Calculated properties

| formula | functional | remark | 0 K thermochemical threshold energy [eV] |
|---|---|---|---|
| gas-phase dissociative ionization e⁻ + InMe2(SiCl3) → InMe2 + SiCl3⁺ + 2 e⁻ | r2SCAN-D4//ωB97X-D3(BJ) | not checked against measurements | 10.54 |